First-principles data

crystal & symmetry & theory & result \\
\hline
rhombohedral As2SnTe4 & R3m & r2SCAN+rVV10 & net magnetic moment 0.00 μB per atom \\
EuRu2P2 & I4/mmm & r2SCAN & density 7.93 g/cm³; cohesive energy 5.38 eV/atom; states at Fermi level 0.43 per eV per atom \\